First-principles data

a learned potential (on structures that it relaxed and DFT didn't) run on Hf2BN in Cmcm, No. 63, ion: N, by: vacancy, directions: 1 finished: E_m(V_N) along the lowest-barrier path (MLIP) = 2.28 eV